First-principles data

Within SevenNet-0 (machine-learned potential), La3Li4SbO8 [I4mm, tetragonal] (remark: doubtful: the cell and its end members may not have kept one structure) is found to have a ΔE_mix vs. P4/nmm LiLaO2 and P4/nmm LiSbO2 of 13.04 meV atom⁻¹.